DFT results

According to DFT-r2SCAN, Ba5Sb2OS (P4/mmm) has a reciprocal of the direction-averaged inverse hole effective mass of 0.287 m_0.

At the WC level, tetragonal HfO<sub>2</sub> (+1.6% uniaxial strain along [110]) (remark: doubtful) shows a reciprocal of the direction-averaged inverse hole effective mass of 1.531 m_0.

At the mBJ level, CO2-III (Cmce) (at 2 GPa) shows a reciprocal of the direction-averaged inverse hole effective mass of 3.323 m_0.

At the DFT-PBEsol level, BiSbTe<sub>2</sub>O<sub>7</sub> (C2/m) (remark: doubtful) shows a reciprocal of the direction-averaged inverse hole effective mass of 1.783 m_0.

At the r2SCAN+rVV10 level, MgZrCoIn (F-43m) shows a reciprocal of the direction-averaged inverse hole effective mass of 1.031 m_0.

According to DFT-PBEsol, Ca₄Cu₄TeSSe₄ (P1̄, triclinic) has a reciprocal of the direction-averaged inverse hole effective mass of 0.325 m_0.

According to r2SCAN+D4, C<sub>14</sub>H<sub>8</sub>N<sub>2</sub>Se<sub>3</sub> (Pca2<sub>1</sub>) (at 4 GPa) has a reciprocal of the direction-averaged inverse hole effective mass of 2.659 m_0.

At the DFT-HSE06 level, CsTaAs<sub>2</sub>O<sub>8</sub> (C2/m) (+1% biaxial strain in the (010) plane) (remark: doubtful) shows a reciprocal of the direction-averaged inverse hole effective mass of 4.174 m_0.

According to HLE16, Na<sub>4</sub>BaAs<sub>2</sub> (R-3m) (+3% biaxial strain in the (10-10) plane) has a reciprocal of the direction-averaged inverse hole effective mass of 0.504 m_0.

At the rVV10 level, C<sub>3</sub>H<sub>5</sub>N<sub>9</sub> (P-1) (at 3 GPa) (remark: doubtful) shows a reciprocal of the direction-averaged inverse hole effective mass of 4.540 m_0.

According to optB88-vdW+U, Cu<sub>2</sub>HgSiSSe<sub>3</sub> (Cm) has a reciprocal of the direction-averaged inverse hole effective mass of 0.212 m_0.

According to DFT-r2SCAN, YBiC<sub>3</sub>N<sub>6</sub> (Cm) has a reciprocal of the direction-averaged inverse hole effective mass of 0.342 m_0 and a median optical excitation energy of 5.801 eV.

According to GLLB-SC, Rb<sub>2</sub>GeClBr<sub>5</sub> (I4mm) (remark: doubtful) has a reciprocal of the direction-averaged inverse hole effective mass of 1.411 m_0.

According to DFT-PBEsol, MgZn<sub>3</sub>Cd<sub>6</sub>S<sub>2</sub>Te<sub>8</sub> (P1) has a reciprocal of the direction-averaged inverse hole effective mass of 0.420 m_0.

According to WC, HgIn<sub>2</sub>PbI<sub>3</sub>Cl (P1) (P1 order with 40% unlike pairs) has a reciprocal of the direction-averaged inverse hole effective mass of 0.517 m_0.

According to DFT (LDA), Mg6PbO8 (Fm-3m) (remark: doubtful) has a reciprocal of the direction-averaged inverse hole effective mass of 1.380 m_0.

At the rev-vdW-DF2 level, AlSbSe (Cm) shows a reciprocal of the direction-averaged inverse hole effective mass of 0.395 m_0.

At the mBJ level, monoclinic ZrO2 (P21/c) (remark: doubtful) shows a reciprocal of the direction-averaged inverse hole effective mass of 2.658 m_0.

According to DFT-r2SCAN, NaAuO<sub>2</sub> (Cmcm) has a reciprocal of the direction-averaged inverse hole effective mass of 2.000 m_0.

According to SCAN, CsKTeSe (P3m1) has a reciprocal of the direction-averaged inverse hole effective mass of 1.917 m_0.

At the DFT-r2SCAN level, RbCd<sub>2</sub>Zn<sub>2</sub>As<sub>3</sub> (P-4m2) shows a reciprocal of the direction-averaged inverse hole effective mass of 0.479 m_0.

According to WC, Mg<sub>3</sub>Cd<sub>2</sub>Zn<sub>3</sub>O<sub>8</sub> (Cm) (at 3 GPa) has a reciprocal of the direction-averaged inverse hole effective mass of 0.805 m_0.

According to DFT-PBEsol, GaAlAs<sub>2</sub> (Pmc2<sub>1</sub>) has a reciprocal of the direction-averaged inverse hole effective mass of 0.187 m_0.

At the DFT-r2SCAN level, PbB<sub>2</sub>SnO<sub>6</sub> (R-3) (remark: doubtful: two programs disagree under PBEsol) shows a reciprocal of the direction-averaged inverse hole effective mass of 1.897 m_0.

According to DFT-r2SCAN, corundum-type Mg<sub>4</sub>Ta<sub>2</sub>O<sub>9</sub> (remark: doubtful) has a reciprocal of the direction-averaged inverse hole effective mass of 1.316 m_0.

According to GLLB-SC, MgTl<sub>2</sub>CdF<sub>6</sub> (P4/mmm) (at 3 GPa) has a reciprocal of the direction-averaged inverse hole effective mass of 1.992 m_0.

According to DFT-r2SCAN, RaSrBiSbO<sub>6</sub> (F-43m) has a reciprocal of the direction-averaged inverse hole effective mass of 0.638 m_0.

At the vdW-DF-C09 level, MgHg2ZnTe4 (I-4) shows a reciprocal of the direction-averaged inverse hole effective mass of 0.153 m_0, a G<sub>Hill</sub> of 13.39 GPa, a Young's modulus E in the Hill approximation of 36.83 GPa, a c<sub>11</sub> of 59.73 GPa and a c<sub>12</sub> of 46.08 GPa.

According to revTPSS, Ba<sub>2</sub>C<sub>3</sub> (Pnnm) has a reciprocal of the direction-averaged inverse hole effective mass of 0.945 m_0.

At the mBJ level, Tl<sub>2</sub>GaAl<sub>2</sub>N<sub>5</sub> (I-4m2) shows a reciprocal of the direction-averaged inverse hole effective mass of 0.310 m_0.

According to DFT-PBEsol, double perovskite MgLa<sub>2</sub>GeO<sub>6</sub> (-3% biaxial strain in the (0001) plane, other dimensions held) (remark: doubtful) has a reciprocal of the direction-averaged inverse hole effective mass of 1.681 m_0.

According to optB88-vdW, rhombohedral BN (at 3 GPa) (remark: doubtful) has a reciprocal of the direction-averaged inverse hole effective mass of 0.924 m_0.